1. AlCpCl2* dissociating to AlCpCl* + Cl* on the mixed Al/Ru termination of RuAl(110): harmonic transition-state theory on rev-vdW-DF2 (remark: this method missed its lab check on barriers; an adsorbate's ring lies on the surface, and has nearly left its metal) log10 of the forward rate coefficient in s⁻¹ at 200 °C 10.2, log10 of the forward rate coefficient in s⁻¹ at 300 °C 10.7, log10 of the forward rate coefficient in s⁻¹ at 400 °C 11.0, log10 of the reverse reaction rate per site in s⁻¹ at unit coverages and 300 °C 12.7
2. anatase TiO₂ (I41/amd) containing 1.8×10²¹ cm⁻³ substitutional Cl on O sites (3.12% site fraction), neutral dopants repeated periodically, r2SCAN lattice constants of the undoped host, site symmetry m (C_s), SOC neglected: HSE06 on r2SCAN geometries (remark: this method missed its lab check; the Fermi level is uncertain) Fermi level position above the VBM 4.183 eV
3. H-covered Si(110) with one adatom bound to each topmost Si, etch step (*Si)Si(OH)3 + H2O2(g) → *Si(OH) + Si(OH)4(g) (H2O2 breaking the last Si-Si back bond; once the site has reacted with 2 H2O), 1.25 nm² slab model: r2SCAN+rVV10 (remark: its k-points omit Γ, so the gap may be too wide; may include the relief of strain in an etched pit) theoretical gap between the highest occupied and lowest unoccupied levels of the thin slab, surface states included, after the step and loss of any gaseous product 2.09 eV
4. crystalline Si₃Ge (P-4m2) with 7.5×10²⁰ cm⁻³ of V impurities at 6.25% Ge-site occupancy, ordered-alloy model without spin-orbit coupling, periodic arrangement of neutral dopant atoms, undoped bulk r2SCAN cell dimensions: TASK on r2SCAN geometries (remark: not checked against measurements) M_tot per dopant 1.13 μ_B, local magnetic moment of V 1.59 μ_B, magnetization on the sites adjacent to V -0.24 μ_B
5. monoclinic zirconium dioxide (P2₁/c), O monovacancy paired with Sr incorporated on the Zr sublattice, charge -1, spin 1/2, on the O site with 3 Zr at a mean 2.09 Å, about C1 symmetry, nucleus: Zr with 7 O at 2.04 to 2.29 Å, 3.53 Å from the atom with the most spin: hybrid DFT (HSE06) (remark: hardly checked against measurements for such a metal; the orbital term is left out, and may be large; the isotropic part lacks core polarization) axial hyperfine parameter b of ⁹¹Zr (defined by A∥ = a + 2b) -0.69 MHz
6. cubic yttria, Ge incorporated on the Y sublattice paired with Ge incorporated on the Y sublattice, charge +1, spin 1/2, on the Y site with 6 O at a mean 2.28 Å and the Y site with 6 O at a mean 2.28 Å, about C1 symmetry, nucleus: Y with 6 O at 2.22 to 2.48 Å, 3.69 Å from the atom with the most spin: DD-PBE0 on HSE06 geometries (remark: this charge is never the stable one; the isotropic part lacks core polarization) ⁸⁹Y isotropic hyperfine coupling constant -7.17 MHz, axial component b of the ⁸⁹Y hyperfine tensor (where A∥ = a + 2b) -0.72 MHz
7. gas-phase formation of Rh(CH₃O)₃ and HCl from Rh(CH₃O)₂Cl and CH₃OH by protonolysis: CCSD(T)//ωB97X-D3(BJ) (remark: the same calculation in ωB97M-V missed its lab check on transition metals' reaction enthalpies) enthalpy of reaction at 298 K 49.4 kJ/mol
8. P-doped CdTe (F-43m, 2.3×10²⁰ cm⁻³, 1.56% of Te sites substituted), neutral dopant repeated periodically, cell clamped at the dopant-free r2SCAN+rVV10 lattice, SO coupling ignored: DFT (r2SCAN) (remark: not checked against measurements) Fermi level position below the valence band maximum of the undoped host at the same hole concentration with a jellium background 0.081 eV
9. Mn(H₃SiO₄)(H₂O)₅+ + H₃SiO₄- = Mn(H₃SiO₄)₂(H₂O)₄ + H₂O (aqueous), ligand, in any protonation state: silicate: PBE0-D3(BJ)/SMD//B3LYP-D4 with 12 explicit outer waters (remark: the same calculation in ωB97M-V/SMD missed its lab check; the method's mean absolute error on like measurements is 3.3 log units) log₁₀ K_bind (25 °C) 1.6
10. cubic scandia, Sc monovacancy paired with Fe incorporated on the Sc sublattice, at the energy minimum of the migration path: DFT-PBEsol (remark: a rival form or path lies close; not checked against measurements) V_rel (q = -3, E_F = VBM) 6.1 Å3, relaxation volume for q = -3, E_F at the CBM 3.2 Å3
11. zircon-type ZrSiO₄, N incorporated on the O sublattice paired with F incorporated on the O sublattice, lowest-energy configuration for each charge state: DFT (r2SCAN) (remark: not checked against measurements) lowest principal value of the force dipole tensor at defect charge q = 0 (positive when it dilates the crystal) 2.0 eV, P_2 (q = 0), elastic dipole tensor eigenvalue with P_1 ≤ P_2 ≤ P_3 (positive for expansion) 2.8 eV, largest principal value of the elastic dipole tensor in charge state 0 (positive for lattice expansion) 8.8 eV
12. the aqueous cleavage of the In-N bond of InF2(H2O)-NHIn(OH)2(H2O) (a cluster model of InN) by HF, 3 further explicit waters, etchant at 1 mol/L, a path on which the metal first binds the new group: ωB97M-V/C-PCM//B3LYP-D4 (remark: this method missed its lab check; the metal has fewer neighbors than in many solids, so may react far more easily than its film; the metal may hold too few waters; ωB97M-V's barriers on metals are below measured ones; forms with a further bridge, which can be much lower, were left out) Gibbs free energy barrier at 25 °C (largest rise from the reactants or any preceding minimum) 80.0 kJ/mol, per-bond log10 TST rate (rate in s⁻¹) for 1 M etchant at T = 25 °C -1.2
13. atomic hydrogen adsorbed on the Si-terminated (111) surface of NiSi₂ with 9.5 preadsorbed chlorine atoms per nm², lateral cell area: 1.15 nm²: r2SCAN+rVV10//rev-vdW-DF2 (remark: the same calculation in rev-vdW-DF2 missed its lab check on clean surfaces; the surface itself rearranges) formation energy w.r.t. H₂ gas -0.19 eV, shift in adsorption energy vs. the clean surface (positive if weaker) 0.23 eV
14. SiO₂ on (111) silicon (model 2), O atom (bonded to 2 Si at 1.60 to 1.61 Å with an angle of 162°; 4.4 Å from the defect's centre; 1.8 Å into the amorphous SiO2 from the interface) at a Si dangling bond (backed by three Si, a centre of the Pb family) (charge +1; 1.5 Å into the Si from the interface) in a stack: PBEsol ΔSCF on HSE06 geometries (remark: atoms' shifts narrowly missed their lab check; one small model of the interface; a final state kept from drawing electrons into an empty level) O 1s XPS peak shift toward higher binding energy from the average position inside the amorphous SiO₂ before the defect is introduced -0.16 eV, O 1s binding energy shift due to initial-state effects, relative to the line averaged over the interior of the amorphous SiO₂ before the defect is introduced 0.37 eV, O 1s binding energy shift arising from final-state effects, relative to the average line inside the amorphous SiO₂ in the absence of the defect -0.53 eV
15. aqueous conversion of [Ce(H3SiO4)2(H2O)6]⁺ (square antiprismatic, doublet, ligand bound by 2 O, protonated at O ×6) to [Ce(H3SiO4)2(H2O)4]⁺ (octahedral, doublet, ligand bound by 2 O, protonated at O ×6), balanced by liquid water; ligand, in any protonation state: silicate: r2SCAN-D4/SMD//B3LYP-D4 with no outer waters (remark: not checked against measurements; Ce's f orbital was held fixed, which can move it by several kJ/mol) standard free energy change ΔG° at 25 °C 13.7 kJ/mol
16. the second intermediate in the aqueous cleavage of the Si-N bond of Si(NH2)2F-N(SiH3)2 (a cluster model of silicon nitride) by H2PO4⁻, 3 further explicit waters, etchant at 1 mol/L, associative path; at this point: adduct: B3LYP-D4/C-PCM d(Si–N) for the bond to the leaving group 1.734 angstrom, length of the new Si-O bond 1.641 angstrom, angle θ between the newly formed bond and the bond to the leaving group (LG) 114 degrees
17. α-Al2O3 (R-3c), C on Al's site next to Mg on Al's site, in its lowest form at each charge: hybrid DFT (HSE06) (remark: the supercell may bias an open shell's anisotropy; not checked against measurements) change in defect formation energy at -1.5% volumetric strain under hydrostatic deformation, charge state -1, Fermi level at the VBM 87 meV, change in defect formation energy at +1.5% volumetric strain under hydrostatic deformation, charge state -1, Fermi level at the VBM -96 meV, ΔE_form (-2% biaxial strain, (001) plane, q = -1, E_F at VBM) -175 meV, ΔE_form (+2% biaxial strain, (001) plane, q = -1, E_F at VBM) -125 meV, formation enthalpy change of the defect in charge state -1 with uniaxial loading along [100] to -1% strain, preferred orientation, Fermi energy at the valence-band edge -44 meV, formation enthalpy change of the defect in charge state -1 with uniaxial loading along [100] to +1% strain, preferred orientation, Fermi energy at the valence-band edge -28 meV
18. 4H-silicon carbide (P6₃mc), Si monovacancy paired with Sc incorporated on the Si sublattice, both on k sites of Si, spin moment 2 μB in charge state -1 and 3 μB in charge state -2, metastable in charge state -2: hybrid DFT (HSE06) (remark: the same atoms are lower as another defect; the spin is unsure; a lower electronic state was found; the pair isn't bound at some charges; one vibration describes it poorly; such values missed their lab check) Huang–Rhys factor in charge state -1, starting from the geometry of charge state -2 12, effective harmonic phonon energy of the q = -1 potential energy curve in the -1/-2 configuration coordinate diagram 42 meV, Huang–Rhys factor in charge state -2, starting from the geometry of charge state -1 46, effective harmonic phonon energy of the q = -2 potential energy curve in the -1/-2 configuration coordinate diagram 38 meV
19. a-In–Ga–Zn–O with cation ratio In:Ga:Zn = 2:2:1, In atom (bonded to 6 O; to 5 O without the defect; 3.56 Å from the defect) at interstitial H (charge -1; as a hydroxyl; nearest metals In at 2.6 Å, Ga at 2.7 Å, In at 2.8 Å, Ga at 2.8 Å and In at 2.8 Å): HSE06 on r2SCAN geometries (remark: such values missed their lab check, which had only other elements; a learned potential made the glass; metals trap two of the electrons, and in HSE06 such forms are almost never as stable as charge +1; includes a lasting rearrangement of the glass; the sign means little, as η is near 1) ¹¹⁵In C_Q -165 MHz
20. the gas-phase protolysis Ta(CH3O)2Br3 + CH3OH → Ta(CH3O)3Br2 + HBr: ωB97X-D3(BJ) entropy of the singlet transition state relative to the separated reactants at 298 K and 1 bar -169.6 J/(mol K), ΔZPVE from the separated reactants to the singlet TS -8.5 kJ/mol
21. reaction Ru(acac)2(CO)₂* → Ru(CH₃C(O)CHC(CH₂)O)(acac)(CO)₂* + H* on Ru(0001) predosed with 7.5 O per nm², 1.59 nm² cell, acac: acetylacetonate: rev-vdW-DF2 length of the breaking C-H bond in the transition state 1.46 angstrom, rigid-slab imaginary frequency at the first-order saddle point, given as a positive number 830 cm^-1, total net Bader charge of the adsorbed species in the TS geometry -0.57 e, ΔZPE‡ (forward) -0.10 eV
22. niobium monocarbide (Fm3̄m), Pt incorporated on the Nb sublattice: optB86b-vdW on r2SCAN geometries (remark: not checked against measurements) dissolution energy of Pt with elemental bulk Pt and Nb as reference states 5.00 eV
23. monoclinic gallium(III) oxide, Ti incorporated on the Ga sublattice paired with C incorporated on the O sublattice, charge 0, spin 1/2, on the Ga site with 6 O at a mean 2.00 Å and the O site with 3 Ga at a mean 1.87 Å, about Cs symmetry, nucleus: Ga with 3 O at 1.86 to 1.89 Å and 1 C at 1.89 Å, 1.89 Å from the atom with the most spin, mean of 2 alike: DD-PBE0 on HSE06 geometries (remark: this charge is never the stable one) ⁶⁹Ga quadrupolar coupling constant C_Q -32.2 MHz, net spin within the atom's Voronoi cell 0.007 electrons
24. a-In–Ga–Zn–O with cation ratio In:Ga:Zn = 2:1:2, mean spectrum of 8 random O atoms, quenched structure 6, no defects, broadening of 1 eV, energy axis shifted so the ZnO peak matches experiment: LAK with a full core hole on r2SCAN geometries (remark: not checked against measurements; a learned potential made the glass) maximum cross-section σ_max of the 1st of 2 O K-edge absorption peaks 0.91 Mb, O K-edge absorption cross section at the 2nd of 2 peaks 0.69 Mb